DFT results

formula & case & method & remark & core-level O 1s binding energy (from the vacuum level of the adsorbate-free surface, calibrated to one measured line) [eV] & core-level O 1s binding-energy shift (relative to the substrate's own line) [eV] & initial-state part of the O 1s shift (relative to the substrate's own line) [eV] & final-state (screening) part of the O 1s shift (relative to the substrate's own line) [eV] \\
\hline
α-cristobalite SiO2(101) with 4.9 single silanols per nm² & surface O atom (bonded to Si, and to Hf of the adsorbate; 0.3 Å below the adsorbate-free surface's top heavy atom) beside the adsorbed product of the step Hf-O-H* + LaCp3 → Hf-O-La(C5H5)2* + CpH (earlier: HfCl4 binds at O-H and loses Cl as HCl, then H2O replaces the grafted group's Cl with OH, releasing HCl (three times)), coverage 0.61 per nm² & r2SCAN ΔSCF on r2SCAN+rVV10 geometries & its lab check passed, but had no case like this; the product may have lower forms & 537.16 & -0.81 & -0.21 & -0.60 \\